{"formula": "hexagonal TaNb4P5 (tantalum niobium phosphide)", "sg": "P-6m2", "case": "+2% biaxial strain in the (0001) plane, other dimensions held", "xc": "PBEsol", "elastic strain energy [meV/atom]": 14.29, "mean biaxial stress (tension positive) [GPa]": 7.273}
{"formula": "MgPbO2", "case": "sheet", "xc": "PBE+D3", "remark": "doubtful", "IP [eV]": 4.04}
{"formula": "monoclinic lithium tellurite", "sg": "Cc", "case": "+1% biaxial strain in the (100) plane", "xc": "mBJ", "computed bandgap energy [eV]": 3.64}
{"formula": "SnS2", "sg": "Fd-3m", "case": "-0.8% uniaxial strain along [111]", "xc": "PET-OMat-S+D3(BJ) (machine-learned potential)", "V/N [A^3/atom]": 22.9}